Simulation summary

Calculations on an Au_i center in ordered inverse spinel zinc orthostannate in P4122 with r²SCAN (remark: the guest may have taken a host atom's site) yield a d_min(Au–O), q = +5 of 1.99 Å and a d_min(Au–O), q = +4 of 2.01 Å.
Calculations on an Au_Nb center in zeta-niobium pentoxide with r²SCAN yield a d_min(Au–O), q = -3 of 2.06 Å, a displacement of Au from the lattice site in charge state -3 of 0.11 Å, a d_min(Au–O), q = -4 of 1.96 Å and a displacement of Au from the lattice site in charge state -4 of 0.94 Å.
With r²SCAN, we obtain for interstitial Au in Pb2ZrTiO6 in R3m a d_min(Au–O), q = +5 of 2.01 Å, a d_min(Au–O), q = +3 of 2.01 Å, a d_min(Au–O), q = +1 of 2.06 Å and a d_min(Au–O), q = -1 of 2.42 Å.
Calculations on an Au_i center in hafnium oxide in P42/nmc with DD-RSH-CAM (remark: the guest may have taken a host atom's site; this charge state isn't settled) yield a d_min(Au–O), q = -2 of 2.45 Å.
With r²SCAN, we obtain for an Au_Ta center in ferroelectric lithium tantalate a d_min(Au–O), q = 0 of 2.00 Å, a displacement of Au from the lattice site in charge state 0 of 0.12 Å, a d_min(Au–O), q = -1 of 2.01 Å, a displacement of Au from the lattice site in charge state -1 of 0.09 Å, a d_min(Au–O), q = -3 of 2.10 Å and a displacement of Au from the lattice site in charge state -3 of 0.03 Å.